Computed values

At the GLLB-SC level, Ge2TeSe (Pmc21) shows a hole mass (harmonic mean over directions) of 0.532 m_e.

At the LDA level, K3Cl2I (P-6m2, no. 187) (at 4 GPa) shows a hole mass (harmonic mean over directions) of 0.781 m_e.

According to GGA-PBE, Ga4ZnCdO8 (C2/m, no. 12) (+0.5% biaxial strain in the (001) plane) (remark: doubtful) has a hole mass (harmonic mean over directions) of 1.684 m_e.

At the r²SCAN level, LuY3La2O9 (Cm, no. 8) (-3% biaxial strain in the (100) plane) (remark: doubtful) shows a hole mass (harmonic mean over directions) of 4.099 m_e.

At the r2SCAN+D3(BJ) level, a 2D form of Ga4SeS3 (-1.6% uniaxial strain in its plane, at right angles to a shortest lattice vector) (remark: doubtful) shows a hole mass (harmonic mean over directions) of 3.155 m_e.

At the GGA-PBEsol level, a 2D form of In6Se5S (remark: doubtful) shows a hole mass (harmonic mean over directions) of 4.017 m_e.

According to r²SCAN, SiSe2 (I-42d, no. 122) (remark: doubtful) has a hole mass (harmonic mean over directions) of 1.062 m_e.

According to LDA, TlNaO (P63mc, no. 186) (-0.5% biaxial strain in the (0001) plane) has a hole mass (harmonic mean over directions) of 1.502 m_e.

According to r²SCAN, Pb2ZrHfBa4O12 (P4/mmm, no. 123) (remark: doubtful) has a hole mass (harmonic mean over directions) of 0.890 m_e.

At the rSCAN level, SnZnO2 (P4mm, no. 99) (remark: doubtful) shows a hole mass (harmonic mean over directions) of 1.501 m_e.

According to LDA, TiSiC2 (P3m1) (+3% biaxial strain in the (0001) plane) has a hole mass (harmonic mean over directions) of 5.459 m_e.

According to LDA, YScAlN3 (P3m1) (+1.6% uniaxial strain along [1-100]) has a hole mass (harmonic mean over directions) of 0.425 m_e.

According to GGA-PBE, Ge5SSeTe3 (Cm, no. 8) (+3% uniaxial strain along [010], other dimensions held) has a hole mass (harmonic mean over directions) of 0.209 m_e, an energy relative to the unstrained cell of 5.720 meV/atom and a uniaxial stress, positive in tension of 2.476 GPa.

According to GGA-PBE, Cu7InO4 (P2/m, no. 10) (remark: doubtful: the gap is so narrow that the bands may be inverted) has a hole mass (harmonic mean over directions) of 0.898 m_e.

At the GGA-PBE level, HgPbS2 (R3m, no. 160) shows a hole mass (harmonic mean over directions) of 0.771 m_e.

At the rVV10 level, ScB2N3 (Fmm2, no. 42) shows a hole mass (harmonic mean over directions) of 1.274 m_e.